r2SCAN run on NaMoSi₂O₆ (P1̄) finished: formation enthalpy = -2.60 eV atom⁻¹